wurtzite Al0.75Sc0.25N with O on 6.25% of the anion sites and compensating vacancies on 2.08% of the cation sites, (0001) film at 0% biaxial strain, one quasi-random Al35Sc12N45O3 cell
functional: DFT (r2SCAN)
remark: the same calculation in r2SCAN+rVV10 missed its lab check
εxx^∞ (x ⊥ c): 4.64
ε∞,∥: 4.80

the reaction ring-C5* → CCCCC* on Rh(111), ring-C5: a ring of bare carbon atoms
functional: harmonic transition-state theory on optB88-vdW//rev-vdW-DF2
remark: the same calculation in rev-vdW-DF2 missed its lab check on barriers
200 °C forward rate constant, log10(k/s⁻¹): 10.7
300 °C forward rate constant, log10(k/s⁻¹): 11.2
400 °C forward rate constant, log10(k/s⁻¹): 11.5
log10 kb(300 °C) in s⁻¹, backward reaction: -5.4

methylated amorphous SiO₂ as a model for SiOCH, with 2.8 Si–CH₃ nm⁻² and 1.4 OH nm⁻², reaction [C4H11O3Si]* + Ru(tmm)(CO)3 → [C4H11O3Si]Ru(tmm)(CO)2* + CO (Ru(tmm)(CO)3 = tricarbonyl(trimethylenemethane)ruthenium) at a full inhibitor layer of butyltrihydroxysilane (bound by Si(nBu)(OH)3 → SiC4H11O3* + H*; 2.8 per nm²), simulation cell cross-section 1.45 nm²
functional: HSE06-D3(BJ)//r2SCAN+rVV10
remark: not checked against measurements; one patch of a glass that a learned potential made; the slab may have a lower form
energy change of reaction from isolated reactants to adsorbed products: 0.81 eV
overall energy change of reaction from isolated reactants to isolated products: 0.97 eV

the reaction SiHF3* → SiHF2* + F* on Ru(0001)
functional: harmonic transition-state theory on rev-vdW-DF2
remark: this method missed its lab check on barriers; the path may rise further; it probably has a faster way to split; only an estimate, as no saddle converged
200 °C forward rate constant, log10(k/s⁻¹): 4.3
300 °C forward rate constant, log10(k/s⁻¹): 5.6
400 °C forward rate constant, log10(k/s⁻¹): 6.6
common logarithm of the rate constant of the back reaction in s⁻¹ per site, at 300 °C and unit coverages: 0.2
reactive sticking coefficient at 300 °C (log10): -7.9

diffusion of the pair of substitutional Cl and a vacancy on Ni sites along the Σ3 (111)[1-10] symmetric tilt grain boundary in CsCl-type NiAl
functional: DFT (r2SCAN)
remark: not checked against measurements; a lower path may exist
activation energy for migration along [11̄0]: 2.63 eV
activation energy for migration along [112̄]: 2.63 eV
migration barrier along the easiest direction, referenced to bulk: -0.40 eV
migration barrier in the easiest direction minus the bulk's, plus the segregation energy: -2.81 eV

the aqueous cleavage of the Si-O bond of SiF3-OSi(CH3)3 (a cluster model of a silylated oxide or low-k film) by HF with H3O⁺, 3 further explicit waters, etchant at 1 mol/L, its parts already together, associative path
functional: ωB97M-V/C-PCM//B3LYP-D4
remark: this method missed its lab check
G_rel of the 3rd intermediate (adduct, T = 25 °C, zero at isolated reactants): 30.8 kJ mol⁻¹
ΔG(isolated reactants → Si–O cleavage TS4) at 25 °C: 56.5 kJ mol⁻¹
G_rel of the product complex (25 °C, reference: infinitely separated reactants): 44.3 kJ mol⁻¹

single bismuth atom on free-standing graphene with a triple vacancy
functional: rev-vdW-DF2 on r2SCAN+rVV10 geometries
remark: the same calculation in r2SCAN+rVV10 missed its lab check
adsorption energy at the most stable site, relative to the isolated atom (positive = bound): 4.37 eV
ETS − E_free atom for penetration through the sheet: -1.43 eV
energy at the global minimum site vs. adatom on the pristine sheet: -4.19 eV
transition-state energy for passing through the sheet, relative to an adatom on the pristine sheet: -1.25 eV

Σ29 (520)[001] coincidence site lattice symmetric tilt boundary in fcc aluminum
functional: DFT (PBEsol)
remark: not checked against measurements
separation work: 1.80 J/m²

Ta2B (I4/mcm), r2SCAN structure
functional: LAK
remark: the lattice has imaginary phonons at 295 K in one or more functionals
resistivity–mean free path product for transport along a, constant-λ approximation: 18.9 ×10⁻¹⁶ Ω m²
product of bulk resistivity and electron mean free path for current along c, with constant mean free path: 7.31 ×10⁻¹⁶ Ω m²
resistivity scaling figure of merit ρλ (constant-λ approximation, from orientation-averaged σ): 12.4 ×10⁻¹⁶ Ω m²

conversion of surface-bound WOF₄ and SiH₃ into surface-bound WOF₃ and SiH₃F on W(110)
functional: RPBE//rev-vdW-DF2
barrier height from the separately adsorbed reactants: 0.59 eV

amorphous In-Sn-Zn-O (In:Sn:Zn = 3:1:2)
functional: HISS
remark: a learned potential made the glass; not checked against measurements; larger cells give narrower gaps
calculated band gap including tail states: 3.00 eV

diamond cubic silicon, (B_Si + Al_Si) complex, charge -1, spin 1/2, about C3v symmetry, nucleus: Si with 3 Si at 2.34 to 2.37 Å and 1 Al at 2.46 Å, 3.99 Å from the atom with the most spin, mean of 3 alike
functional: hybrid DFT (HSE06)
remark: probably depends on the cell's size; the isotropic part lacks core polarization
Fermi-contact hyperfine coupling a for silicon-29: -3.14 MHz
silicon-29 dipolar hyperfine coupling constant (A∥ − A_iso)/2: -2.53 MHz

Si0.5Ge0.5(100)-(2×1), with one H on each dimer atom, In atom (in CH3In; bonded to C, and to 2 Ge of the surface) of reacted InMe3 (split into CH3In (on Ge) and 2 × CH3 (on Si)), coverage 0.82 per nm²
functional: r2SCAN ΔSCF on r2SCAN+rVV10 geometries
remark: its lab check passed, but had no case like this; one random arrangement of the alloy; its calibration, in a metal, may not carry over; other products may be lower
In 3d5/2 BE (vs. E_vac of the adsorbate-free surface, one-point calibration to experiment): 449.35 eV

a 4-atom Ni cluster on monolayer MoSe2, lowest form found, unreacted with the surface
functional: HSE06+D3(BJ)//r2SCAN+rVV10
remark: the same calculation in r2SCAN+rVV10 missed its lab check; rests on an intact structure that is metastable against reacting with the surface
average adatom–adatom binding energy per atom of the cluster, isolated-adatom reference (positive = attractive): 0.13 eV
energy released per atom on forming the adsorbed cluster from free gas-phase atoms (positive if exothermic): 2.25 eV
fragmentation energy, N → 2 + 2 atoms, both fragments adsorbed: 1.23 eV

alpha-germanium telluride (R3m), Fᵢ center, using elemental reference phases for the atomic chemical potentials
functional: hybrid DFT (HSE06)
remark: a lower state may be missing; not checked against measurements
midgap formation energy: -1.87 eV
favored charge state for the Fermi level at the gap center: -1 e
charge-state +1 formation energy (EF at the VB maximum): -1.62 eV
charge-state -1 formation energy (EF at the VB maximum): -1.51 eV

VAl₃ (vanadium trialuminide) (I4/mmm), (112) facet, axes: 3.8 × 3.8 × 8.3 Å
functional: optB88-vdW//rev-vdW-DF2
remark: not checked against measurements
work function: 4.5 eV

gas-phase dissociation YCl2(NEtMe)⁺ (rearranged) → YCl(NEtMe) + Cl⁺
functional: ωB97M-V//ωB97X-D3(BJ)
remark: not checked against measurements
dissociation energy D_0: 10.71 eV

amorphous In-Ga oxide (In:Ga = 3:1), O atom (bonded to 1 In and 2 Ga; 3.42 Å from the defect) at an O vacancy (charge +2; the missing O was bonded to 2 In and 1 Ga; nearest metals In at 2.4 Å, In at 2.5 Å, Ga at 3.0 Å, In at 3.2 Å and Ga at 3.4 Å)
functional: LAK on r2SCAN geometries
remark: such values missed their lab check; a learned potential made the glass; the sign means little, as η is near 1
nuclear quadrupole coupling constant C_Q of ¹⁷O: 4.89 MHz

N_O in amorphous In-Ga oxide (In:Ga = 1:1), total charge 0, r(N–In) = 2.09 Å, 2.14 Å, 2.15 Å
functional: DFT (r2SCAN)
remark: a learned potential made the glass
Bader charge on that N atom: -1.12 e

the gas-phase dissociative ionization e⁻ + ReO2F → ReOF + O⁺ + 2 e⁻
functional: B2GP-PLYP-D3(BJ)//ωB97X-D3(BJ)
remark: not checked against measurements
thermochemical reaction threshold ΔE(0 K): 20.80 eV

HfSiO4 (I41/amd), Y on Hf's site, charge -1, atom: O with 1 Si at 1.60 Å, 1 Hf at 2.17 Å and 1 Y at 2.22 Å, 2.2 Å from the defect
functional: DFT (r2SCAN)
ground-state Bader charge of O: -1.51 e
change in O Bader charge relative to the perfect crystal: -0.03 e

RuAl (ruthenium aluminide) (Pm3̄m), isolated 2.95 nm thick (110) slab, 14-atomic-layer slab, ordered N adsorption on the top side at 7.9 × 10¹⁴ atoms/cm², conduction along [001] at 300 K, site-projected within atomic spheres
functional: DFT (r2SCAN)
remark: magnetic here, unlike the bulk, perhaps spuriously; functionals differ widely on its moments
G_layer/G_total (ballistic, layer 12 from the top, Al/Ru): 7.1 %
G_layer/G_total (ballistic, layer 13 from the top, Al/Ru): 7.1 %
G_layer/G_total (ballistic, layer 14 from the top, Al/Ru): 7.7 %

gas-phase reaction AlMe2(OiPr) → AlMe(OiPr) + Me
functional: a collision-limit estimate on ωB97M(2)//PBE0-D3(BJ)
remark: not checked against measurements
upper bound on log10(k∞/s⁻¹) at 200 °C: -20.7
upper bound on log10(k∞/s⁻¹) at 300 °C: -13.9
upper bound on log10(k∞/s⁻¹) at 400 °C: -9.1

reaction GeCl₃(g) + e⁻ → GeCl₂⁺(g) + Cl⁻(g) + e⁻
functional: B2GP-PLYP-D3(BJ)//ωB97X-D3(BJ)
remark: not checked against measurements
thermochemical reaction threshold ΔE(0 K): 8.49 eV